r2SCAN+rVV10 gives wurtzite Zn0.67Mg0.33O doped with Sc (8.33% of cation sites), charge-compensated by cation vacancies (4.17% of cation sites) (zero stress, one Zn26Mg16Sc4O48 special quasirandom structure (SQS)) (remark: this method missed its lab check) a high-frequency relative permittivity ε_∞ perpendicular to c of 3.57 and an electronic contribution-only relative permittivity ε_∞,33, 3 ∥ c of 3.66.

r2SCAN gives wurtzite GaN with Mg on 8.33% of the cation sites and Si on 8.33% of the cation sites ((0001) film at +2% biaxial strain, one quasi-random Ga40Mg4Si4N48 cell) (remark: the same calculation in r2SCAN+rVV10 missed its lab check) a high-frequency relative permittivity ε_∞ perpendicular to c of 5.36 and an electronic contribution-only relative permittivity ε_∞,33, 3 ∥ c of 5.39.